DFT results

r²SCAN gives CaNi2P2O8 [P-3] a calculated lowest unoccupied minus highest occupied band energy on the Brillouin-zone sampling grid (can exceed the band gap, 0 if smaller than 0.1 eV) of 2.35 eV.
PBE+U gives Gd2HfRh5B2 [P4/mbm] a calculated lowest unoccupied minus highest occupied band energy on the Brillouin-zone sampling grid (can exceed the band gap, 0 if smaller than 0.1 eV) of 0.00 eV.
PBE+U predicts that CsCoNO4 [Pna21] has a calculated lowest unoccupied minus highest occupied band energy on the Brillouin-zone sampling grid (can exceed the band gap, 0 if smaller than 0.1 eV) of 2.69 eV.
PBE+U predicts that Sr4Ni6TeO16 [Fmm2] has a calculated lowest unoccupied minus highest occupied band energy on the Brillouin-zone sampling grid (can exceed the band gap, 0 if smaller than 0.1 eV) of 1.81 eV.
PBE+U predicts that CoCr2O5 [P21] has a calculated lowest unoccupied minus highest occupied band energy on the Brillouin-zone sampling grid (can exceed the band gap, 0 if smaller than 0.1 eV) of 1.09 eV.
r²SCAN predicts that Sr7NiPt2O12 [R32] has a calculated lowest unoccupied minus highest occupied band energy on the Brillouin-zone sampling grid (can exceed the band gap, 0 if smaller than 0.1 eV) of 2.15 eV.
PBE gives Sc2CoGe2 [C2/m] a calculated lowest unoccupied minus highest occupied band energy on the Brillouin-zone sampling grid (can exceed the band gap, 0 if smaller than 0.1 eV) of 0.00 eV.
r²SCAN gives CsKMnF6 [Cmcm] a calculated lowest unoccupied minus highest occupied band energy on the Brillouin-zone sampling grid (can exceed the band gap, 0 if smaller than 0.1 eV) of 3.25 eV.
r²SCAN gives LuTeVO6 [P-31c] a calculated lowest unoccupied minus highest occupied band energy on the Brillouin-zone sampling grid (can exceed the band gap, 0 if smaller than 0.1 eV) of 0.97 eV.
PBE+U gives SrFe3Ge4O12 [C2] a calculated lowest unoccupied minus highest occupied band energy on the Brillouin-zone sampling grid (can exceed the band gap, 0 if smaller than 0.1 eV) of 1.49 eV.
PBE+U gives LiCuCoF6 [Cmm2] a calculated lowest unoccupied minus highest occupied band energy on the Brillouin-zone sampling grid (can exceed the band gap, 0 if smaller than 0.1 eV) of 0.00 eV.
PBE+U gives K3FeNi2F9 [P63/mmc] a calculated lowest unoccupied minus highest occupied band energy on the Brillouin-zone sampling grid (can exceed the band gap, 0 if smaller than 0.1 eV) of 3.57 eV.
PBE+U gives CoNiMo2O8 [C2/m] a calculated lowest unoccupied minus highest occupied band energy on the Brillouin-zone sampling grid (can exceed the band gap, 0 if smaller than 0.1 eV) of 2.44 eV.
r²SCAN predicts that RbCrPbO4 [Pnma] has a calculated lowest unoccupied minus highest occupied band energy on the Brillouin-zone sampling grid (can exceed the band gap, 0 if smaller than 0.1 eV) of 0.19 eV.
r²SCAN gives CdCrAlO4 [Imma] a calculated lowest unoccupied minus highest occupied band energy on the Brillouin-zone sampling grid (can exceed the band gap, 0 if smaller than 0.1 eV) of 2.23 eV.
PBE+U gives GdCo8P5 [Pmmn] a calculated lowest unoccupied minus highest occupied band energy on the Brillouin-zone sampling grid (can exceed the band gap, 0 if smaller than 0.1 eV) of 0.00 eV.